r²SCAN predicts that Re at the Σ5 (210)[001] symmetric tilt grain boundary in fcc Cu (one solute atom per 0.86 nm²) (remark: this method missed its lab check) has a lowest segregation energy, referenced to a substitutional site in bulk Cu (negative values favour segregation) of -0.15 eV.